Calculations on the reaction MoO2Cl2 → MoO2Cl* + Cl* on monoclinic ZrO₂(-111), hydroxylated (4.5 bridging OH per nm²) (1.33 nm² periodic slab model) with r2SCAN+rVV10 (remark: other bonds change too) yield a Bader charge of the reacting Zr atom at the transition state of 2.67 e, a Bader charge of the reacting O atom at the transition state of -1.09 e, a Bader charge of the reacting Mo atom at the transition state of 2.61 e and a Bader charge of the reacting Cl atom at the transition state of -0.70 e.